1. La2GeSi2 in Cmcm, (131) surface: r²SCAN work function Φ 3.40 eV
2. MgNi5B2 (121) surface in #71, NM calculation: r²SCAN work function Φ 4.83 eV
3. HfGeS (001) surface in #129: r²SCAN work function Φ 4.55 eV
4. Zr6CuO (1-11) surface in #2: r²SCAN work function Φ 3.55 eV